Simulation summary

monoclinic Y2TaNbN4O2 (space group C2) by DD-r2SCANH -> calculated VBM–CBM gap 2.05 eV